{"formula": "Zr3V2CN4", "sg": "R-3m", "xc": "PET-OMat-S (machine-learned potential)", "softest optical mode frequency at q = 0 (negative if unstable) [cm-1]": 99.10}